Task: estimate the DD-PBE0 on HSE06 geometries result for a scandium-on-gallium substitution paired with a manganese-on-gallium substitution in hexagonal GaN (charge +1, spin 3/2, about Cs symmetry, nucleus: Ga with 4 N at 1.93 to 2.01 Å, 3.15 Å from the atom with the most spin, mean of 2 alike) (remark: the isotropic part lacks core polarization).
Answer: isotropic hf interaction constant a of ⁶⁹Ga 20.6 MHz and Ga-69 dipolar hyperfine constant A_dip (A∥ = A_iso + 2A_dip) 1.32 MHz

Task: estimate the DFT-HSE06 result for a phosphorus antisite on the gallium site in 3C-GaP (charge -1, spin 1/2, about C3v symmetry, nucleus: Ga with 4 P at 2.35 to 2.36 Å, 6.93 Å from the atom with the most spin, mean of 3 alike) (remark: rough, as it's sensitive to the k-mesh; the isotropic part lacks core polarization).
Answer: isotropic hf interaction constant a of ⁶⁹Ga 22.0 MHz and Ga-69 dipolar hyperfine constant A_dip (A∥ = A_iso + 2A_dip) 1.03 MHz

Task: estimate the DFT-HSE06 result for Li on Ga's site next to Si on Ga's site in beta-Ga2O3 (C2/m) (charge +1, spin 1, on the Ga site with 4 O at a mean 1.84 Å and the Ga site with 4 O at a mean 1.84 Å, about C1 symmetry, nucleus: Ga with 4 O at 1.82 to 1.90 Å, 3.52 Å from the atom with the most spin) (remark: the isotropic part lacks core polarization).
Answer: isotropic hf interaction constant a of ⁶⁹Ga -40.0 MHz and Ga-69 dipolar hyperfine constant A_dip (A∥ = A_iso + 2A_dip) 0.69 MHz